Computed values

rhombohedral trinickel carbide, Ta_{Ni} defect, 16.7% Ta doping by r2SCAN -> lattice constant a 4.615 Å, lattice constant c 13.54 Å, mean distance from the doped site to its 2 nearest neighbours 2.148 Å, change in volume per atom 9.423 %
HfZrMoN3 (P63mc) by r2SCAN -> lattice constant a 3.049 Å, lattice constant c 16.64 Å
rhombohedral ScAlCl6 (scandium aluminum chloride) (R3) by r2SCAN+D3(BJ) -> lattice constant a 6.150 Å, lattice constant c 17.41 Å
trigonal InSnGaF6 (indium tin gallium fluoride) (P3) by rVV10 -> lattice constant a 5.795 Å
trigonal HgZn3SeTe3 (P3m1), I_{Te} defect (next to 1 Hg and 3 Zn), on 1 of 12 sublattice sites by r2SCAN -> lattice constant a 4.338 Å, lattice constant c 14.43 Å, mean distance from the doped site to its 4 nearest neighbours 3.038 Å, change in volume per atom 2.364 %
Ba4Se2IBr (P2/m), Te substituting for Se (site 2 of 2), 1 in 8 by r2SCAN -> lattice constant a 8.220 Å, lattice constant b 4.755 Å, lattice constant c 8.345 Å, mean distance from the doped site to its 6 nearest neighbours 3.348 Å, change in volume per atom 1.429 %
monoclinic NiV2Se6 (nickel vanadium selenide) (C2/m), S_{Se} defect (site 2 of 3), on 1 of 18 sublattice sites by r2SCAN+D3(BJ) -> lattice constant a 12.29 Å, lattice constant b 3.209 Å, lattice constant c 9.980 Å, mean distance from the doped site to its 3 nearest neighbours 2.287 Å, change in volume per atom -0.951 %
chalcopyrite AgAlSe2 (I-42d), V substituting for Ag, 25% V by r2SCAN -> lattice constant a 6.042 Å, lattice constant c 10.71 Å, mean distance from the doped site to its 4 nearest neighbours 2.598 Å, change in volume per atom -0.729 %
hexagonal boron nitride (P-6m2) by r2SCAN+rVV10 -> lattice constant a 2.500 Å [expt.: a = 2.504, c = 6.661 Å (α, hexagonal)]
FeSi-type cobalt monosilicide, Hf_{Co} defect, on 1 of 16 sublattice sites by r2SCAN -> lattice constant a 4.452 Å, mean distance from the doped site to its 13 nearest neighbours 2.642 Å, change in volume per atom 4.809 %
tetragonal Hf3Ge2 (hafnium germanide) (P4/mbm), Re_{Ge} defect, on 1 of 12 sublattice sites by r2SCAN -> lattice constant a 7.124 Å, lattice constant c 3.723 Å, mean distance from the doped site to its 9 nearest neighbours 2.764 Å, change in volume per atom 0.760 %
orthorhombic InAl3As4 (indium aluminum arsenide) (Pmm2), Sn_{Al} defect (site 2 of 2), on 1 of 12 sublattice sites by r2SCAN -> lattice constant a 4.136 Å, lattice constant b 8.206 Å, lattice constant c 5.807 Å, mean distance from the doped site to its 4 nearest neighbours 2.673 Å, change in volume per atom 2.075 %
CdZn2O3 (Fmmm) by r2SCAN -> lattice constant a 4.494 Å, lattice constant b 4.492 Å, lattice constant c 13.17 Å, density 7.273 g/cm³, mean distance to the nearest neighbour 2.105 Å, mean distance from Cd to its 6 nearest neighbours 2.266 Å
LaFeIrSi2 (I-4m2), Ca substituting for La, 1 in 5 by r2SCAN -> lattice constant a 4.088 Å, lattice constant c 10.09 Å, mean distance from the doped site to its 16 nearest neighbours 3.218 Å, change in volume per atom -1.103 %
KBPO4F (Cc) by HSE06 -> lattice constant a 4.341 Å, lattice constant b 7.926 Å, lattice constant c 12.33 Å
Hf2N2O (C2/m) by r2SCAN -> lattice constant a 13.59 Å, lattice constant b 3.239 Å, lattice constant c 8.124 Å, β of the conventional cell 100.4 °
tetragonal Pt-Zn-In compound Pt9ZnIn2 (P4/mmm), Cd_{In} defect, on 1 of 4 sublattice sites by r2SCAN -> lattice constant a 3.980 Å, lattice constant c 11.88 Å, mean distance from the doped site to its 12 nearest neighbours 2.837 Å, change in volume per atom -0.130 %
monoclinic MnZn2O3 (manganese zinc oxide) (Cc) by r2SCAN -> lattice constant a 5.645 Å, lattice constant b 9.796 Å, lattice constant c 5.600 Å
cubic ZrTi2H4 (zirconium titanium hydride) (Fd-3m), W_{Ti} defect, on 1 of 16 sublattice sites by r2SCAN -> lattice constant a 8.119 Å, mean distance from the doped site to its 6 nearest neighbours 1.858 Å, change in volume per atom -0.249 %
tetragonal Mn-Cu-Zn-Al compound MnCu4ZnAl2 (P4/mmm) by PBEsol -> lattice constant a 3.860 Å, lattice constant c 6.714 Å
orthorhombic Ti-Co compound TiCo5 (Cmmm) by r2SCAN (remark: doubtful) -> lattice constant a 3.491 Å, lattice constant b 10.98 Å, lattice constant c 3.571 Å, density 8.306 g/cm³, mean distance to the nearest neighbour 2.443 Å, shortest distance between two atoms 2.415 Å
trigonal Rb2RhF6 (rubidium rhodium fluoride) (P-3m1) by r2SCAN -> lattice constant a 5.914 Å, lattice constant c 4.780 Å, density 4.449 g/cm³, mean distance to the nearest neighbour 2.152 Å, shortest distance between two atoms 1.922 Å [expt.: a = 5.9, c = 4.8 Å (trigonal)]
orthorhombic Ca-Mg-Ni-In compound CaMgNi2In4 (Amm2), Zr_{Ca} defect, on 1 of 4 sublattice sites by r2SCAN -> lattice constant a 7.479 Å, lattice constant b 4.233 Å, lattice constant c 10.03 Å, mean distance from the doped site to its 13 nearest neighbours 3.157 Å, change in volume per atom -1.589 %
triclinic Ag3As2O8 (P-1) by r2SCAN -> lattice constant a 4.998 Å, lattice constant b 5.949 Å, lattice constant c 6.820 Å
trigonal TiRhAs (titanium rhodium arsenide) (P31m), Mn_{Ti} defect, on 1 of 9 sublattice sites by r2SCAN -> lattice constant a 6.461 Å, lattice constant c 3.736 Å, mean distance from the doped site to its 11 nearest neighbours 2.820 Å, change in volume per atom 0.150 %
La2Ir (P-3m1) by r2SCAN -> lattice constant a 4.250 Å, lattice constant c 6.831 Å, density 7.305 g/cm³, mean distance to the nearest neighbour 2.869 Å, shortest distance between two atoms 2.869 Å
triclinic CuWO4 (P-1), Fe substituting for Cu, 1 in 4 by r2SCAN (remark: not the ground state) -> lattice constant a 4.663 Å, lattice constant b 4.892 Å, lattice constant c 5.781 Å, mean distance from the doped site to its 4 nearest neighbours 1.973 Å, change in volume per atom -1.496 %
tetragonal Sc2Te (scandium telluride) (I4/mmm), W_{Sc} defect (5-fold site), on 1 of 20 sublattice sites by r2SCAN -> lattice constant a 4.144 Å, lattice constant c 15.82 Å, mean distance from the doped site to its 5 nearest neighbours 2.860 Å, change in volume per atom -0.046 %
Cu2ZnSnS4 (I-42m), Ca substituting for Sn, 1 in 4 by r2SCAN -> lattice constant a 5.416 Å, lattice constant c 10.97 Å, mean distance from the doped site to its 4 nearest neighbours 2.630 Å, change in volume per atom 1.469 %
monoclinic Sr-Ca-Zn compound Sr5CaZn6 (C2/m) by r2SCAN -> lattice constant a 5.441 Å, lattice constant b 16.39 Å, lattice constant c 7.671 Å
monoclinic Mg2Cd4S3Se3 (P2/m) by r2SCAN -> lattice constant a 6.750 Å, lattice constant b 3.894 Å, lattice constant c 9.537 Å
tetragonal YPt3As (yttrium platinum arsenide) (I4mm), Au_{Pt} defect (8-fold site), on 1 of 15 sublattice sites by r2SCAN -> lattice constant a 4.031 Å, lattice constant c 11.33 Å, mean distance from the doped site to its 8 nearest neighbours 2.762 Å, change in volume per atom 0.786 %